DFT results

Task: estimate the r2SCAN ΔSCF result for a Ga atom (neighbours O at 1.83, 1.85 and 1.85 Å; H at 1.71 Å; nearest metal In at 2.95 Å; 1.71 Å from the defect) at an O vacancy holding one H (charge +1; as H on metal; the missing O was bonded to 2 In, 1 Ga and 1 Zn; nearest metals Ga at 2.0 Å, In at 2.0 Å, In at 2.5 Å, Zn at 2.8 Å and Zn at 3.5 Å) in amorphous InGaZnO4 of low density (4.75 g/cm³) (remark: not checked against measurements; a learned potential made the glass; without the cell's charged background, about 0.2 eV higher per unit of positive charge).
Answer: core-level Ga 2p binding-energy shift (relative to its element's mean in the defect-free film) 0.51 eV

Task: estimate the LAK ΔSCF on r2SCAN geometries result for a Ga atom (neighbours O at 1.81, 1.86 and 1.88 Å; H at 1.58 Å; nearest metal In at 3.04 Å; 1.58 Å from the defect) at an O vacancy holding one H (charge -1; as H on metal; the missing O was bonded to 1 In and 2 Ga; nearest metals Ga at 1.9 Å, In at 2.5 Å, Ga at 2.7 Å, In at 3.0 Å and In at 3.6 Å) in amorphous phase of In-Ga-Zn-O with 1:2:1 cation stoichiometry (remark: not checked against measurements; a learned potential made the glass; metals trap two of the electrons, and in HSE06 such forms are almost never as stable as charge +1; includes a lasting rearrangement of the glass; without the cell's charged background, about 0.2 eV higher per unit of positive charge).
Answer: core-level Ga 2p binding-energy shift (relative to its element's mean in the defect-free film) -0.29 eV

Q: What does HSE06 ΔSCF on r2SCAN geometries give for a Ga atom (neighbours O at 1.83, 1.85, 1.86 and 1.92 Å; nearest metal Zn at 2.79 Å; 2.92 Å from the defect) at interstitial H (charge +1; as a hydroxyl; nearest metals In at 2.5 Å, In at 2.7 Å, In at 2.7 Å, In at 2.9 Å and Ga at 2.9 Å) in amorphous phase of In-Ga-Zn-O with 3:2:1 cation stoichiometry (remark: not checked against measurements; a learned potential made the glass; without the cell's charged background, about 0.2 eV higher per unit of positive charge)?
A: The core-level Ga 2p binding-energy shift (relative to its element's mean in the defect-free film) is 0.16 eV.

Q: What does r2SCAN ΔSCF give for a substitutional C impurity at the O site (C_O) in beta-Ga₂O₃ (charge +4, on the O site with 3 Ga at 1.84 to 1.94 Å, atom: Ga with 4 O at 1.84 to 2.36 Å and 1 Ga at 2.55 Å, 1.1 Å from the defect) (remark: such values missed their lab check, which had only other elements)?
A: The core-level Ga 2p binding-energy shift (relative to the same site in the perfect crystal) is 1.78 eV, the core-level Ga 2p binding-energy shift (relative to the mean over Ga's sites in the perfect crystal) is 1.82 eV, the initial-state part of the Ga 2p shift (relative to the same site in the perfect crystal) is 2.27 eV and the final-state (screening) part of the Ga 2p shift (relative to the same site in the perfect crystal) is -0.49 eV.

Task: estimate the LAK ΔSCF on r2SCAN geometries result for a Ga atom (neighbours O at 1.82, 1.84, 1.90 and 1.91 Å; nearest metal In at 3.17 Å; 2.36 Å from the defect) at interstitial H (charge +1; as a hydroxyl; nearest metals Ga at 2.4 Å, In at 2.7 Å, Ga at 3.0 Å, Ga at 3.0 Å and In at 3.1 Å) in In-Ga-O in the amorphous phase (In:Ga at. ratio 1:1) (remark: not checked against measurements; a learned potential made the glass; without the cell's charged background, about 0.2 eV higher per unit of positive charge).
Answer: core-level Ga 2p binding-energy shift (relative to its element's mean in the defect-free film) 0.59 eV

Task: estimate the r2SCAN ΔSCF on HSE06 geometries result for a Ga atom (bonded to 4 N at 1.94 to 1.96 Å; 6.2 Å into the GaN from the interface at the Ga face (0001) of GaN) in a stack of pseudomorphic Al0.5Ga0.5N on GaN(0001) (remark: atoms' shifts narrowly missed their lab check; one small model of the interface; the alloy is an ordered stand-in).
Answer: core-level Ga 2p binding-energy shift (relative to the mean line inside the GaN) 0.00 eV

Task: estimate the LAK ΔSCF on r2SCAN geometries result for a Ga atom (neighbours O at 1.80, 1.82, 1.85 and 1.94 Å; nearest metal Zn at 2.67 Å; 3.08 Å from the defect) at an O vacancy (charge +2; the missing O was bonded to 2 Ga and 1 Zn; nearest metals Zn at 2.6 Å, Ga at 3.0 Å, Zn at 3.1 Å, Ga at 3.1 Å and In at 3.1 Å) in amorphous phase of In-Ga-Zn-O with 1:1:4 cation stoichiometry (remark: not checked against measurements; a learned potential made the glass; includes a lasting rearrangement of the glass; without the cell's charged background, about 0.2 eV higher per unit of positive charge).
Answer: core-level Ga 2p binding-energy shift (relative to its element's mean in the defect-free film) 0.14 eV

Task: estimate the HSE06 ΔSCF on r2SCAN geometries result for a Ga atom (with a share of the trapped electrons; neighbours O at 1.88, 1.92 and 1.98 Å; nearest metal In at 2.69 Å; 1.51 Å from the defect) at an O vacancy (charge 0; the missing O was bonded to 1 In, 1 Ga and 1 Zn; nearest metals Ga at 1.5 Å, In at 1.9 Å, Zn at 2.5 Å, Ga at 3.4 Å and Zn at 3.5 Å) in amorphous phase of In-Ga-Zn-O with 2:1:1 cation stoichiometry (remark: not checked against measurements; a learned potential made the glass).
Answer: core-level Ga 2p binding-energy shift (relative to its element's mean in the defect-free film) -0.43 eV

Task: estimate the LAK ΔSCF on r2SCAN geometries result for a Ga atom (neighbours O at 1.83, 1.86 and 1.89 Å; H at 1.56 Å; nearest metal Zn at 2.99 Å; 1.56 Å from the defect) at interstitial H (charge -1; as H on metal; nearest metals Ga at 1.6 Å, Ga at 2.5 Å, In at 2.7 Å, Ga at 2.9 Å and Ga at 3.4 Å) in amorphous In-Ga-Zn oxide (In:Ga:Zn = 1:4:1) (remark: not checked against measurements; a learned potential made the glass; usually not the lowest form at this charge; without the cell's charged background, about 0.2 eV higher per unit of positive charge).
Answer: core-level Ga 2p binding-energy shift (relative to its element's mean in the defect-free film) -0.39 eV

Task: estimate the PBEsol ΔSCF on r2SCAN geometries result for Ga on Si's site next to Se on Si's site in diamond cubic Si (Fd-3m) (charge +1, atom: Ga with 3 Si at 2.37 Å and 1 Se at 2.65 Å, part of the defect) (remark: such values missed their lab check, which had only other elements; one k-point can split like atoms by about 0.3 eV).
Answer: core-level Ga 2p binding-energy shift (relative to Ga on Si's site at charge -1) 1.21 eV

Task: estimate the LAK ΔSCF on r2SCAN geometries result for a Ga atom (with a share of the trapped electrons; neighbours O at 1.88, 1.92 and 1.93 Å; nearest metal Ga at 2.57 Å; 1.58 Å from the defect) at an O vacancy (charge 0; the missing O was bonded to 3 Ga; nearest metals Ga at 1.6 Å, Ga at 1.7 Å, Ga at 2.4 Å, Ga at 2.8 Å and Zn at 3.1 Å) in amorphous Ga-Zn oxide (Ga:Zn = 2:1) (remark: not checked against measurements; a learned potential made the glass; includes a lasting rearrangement of the glass).
Answer: core-level Ga 2p binding-energy shift (relative to its element's mean in the defect-free film) -1.22 eV

Task: estimate the HSE06 ΔSCF on r2SCAN geometries result for a Ga atom (neighbours O at 1.89, 1.94, 1.94, 1.95 and 2.13 Å; nearest metal Zn at 2.80 Å; 1.7 Å from the defect) at an O vacancy (charge +2; the missing O was bonded to 2 Ga and 1 Zn; nearest metals Ga at 1.7 Å, Zn at 1.9 Å, Ga at 1.9 Å, Zn at 3.3 Å and In at 3.3 Å) in amorphous phase of In-Ga-Zn-O with 1:1:2 cation stoichiometry (remark: not checked against measurements; a learned potential made the glass; the structure isn't a minimum in HSE06; includes a lasting rearrangement of the glass; without the cell's charged background, about 0.2 eV higher per unit of positive charge).
Answer: core-level Ga 2p binding-energy shift (relative to its element's mean in the defect-free film) 0.48 eV

Task: estimate the r2SCAN ΔSCF result for a Ga atom (with a share of the trapped electrons; neighbours O at 1.88, 1.90 and 1.97 Å; nearest metal Zn at 2.39 Å; 3.44 Å from the defect) at an O vacancy holding one H (charge -1; as H on metal; the missing O was bonded to 2 Ga and 2 Zn; nearest metals Ga at 1.8 Å, Zn at 2.6 Å, Zn at 2.8 Å, Zn at 3.3 Å and Zn at 3.4 Å) in Ga-Zn-O in the amorphous phase (Ga:Zn at. ratio 1:2) (remark: not checked against measurements; a learned potential made the glass; metals trap two of the electrons, and in HSE06 such forms are almost never as stable as charge +1; includes a lasting rearrangement of the glass; without the cell's charged background, about 0.2 eV higher per unit of positive charge).
Answer: core-level Ga 2p binding-energy shift (relative to its element's mean in the defect-free film) -0.72 eV

Q: What does r2SCAN ΔSCF give for a substitutional Ge impurity at the Ga site (Ge_Ga) in GaN (charge +1, atom: Ga with 4 N at 1.93 to 1.99 Å, 3.2 Å from the defect) (remark: such values missed their lab check, which had only other elements)?
A: The core-level Ga 2p binding-energy shift (relative to the perfect crystal) is 0.49 eV, the initial-state part of the Ga 2p shift (relative to the perfect crystal) is 0.49 eV and the final-state (screening) part of the Ga 2p shift (relative to the perfect crystal) is 0.00 eV.

Q: What does PBEsol ΔSCF on HSE06 geometries give for a Ga atom (bonded to 4 N at 1.84 to 1.97 Å; 1.8 Å from the defect's centre; 1.5 Å into the GaN from the interface at the N face (000-1) of GaN) at an N dangling bond (backed by three Ga) (charge -1; 1.0 Å into the GaN from the interface at the N face (000-1) of GaN) in a stack of SiO₂/GaN stack with interfaces on the polar GaN faces (remark: atoms' shifts narrowly missed their lab check; one small model of the interface)?
A: The core-level Ga 2p binding-energy shift (relative to the mean line inside the GaN without the defect) is -0.95 eV, the initial-state part of the Ga 2p shift (relative to the mean line inside the GaN without the defect) is -1.04 eV and the final-state (screening) part of the Ga 2p shift (relative to the mean line inside the GaN without the defect) is 0.09 eV.

Q: What does r2SCAN ΔSCF on HSE06 geometries give for a Ga atom (bonded to 1 H at 1.83 Å and 4 N at 1.99 to 2.04 Å; bonded to the added H; 6.1 Å into the Al0.25Ga0.75N from the interface at the N face (000-1) of GaN) at interstitial H (charge -1; 5.4 Å into the Al0.25Ga0.75N from the interface at the N face (000-1) of GaN) in a stack of pseudomorphic Al0.25Ga0.75N on GaN(0001) (remark: atoms' shifts narrowly missed their lab check; one small model of the interface; the alloy is an ordered stand-in; includes this model's interface dipole)?
A: The core-level Ga 2p binding-energy shift (relative to the mean line inside the GaN without the defect) is -0.62 eV.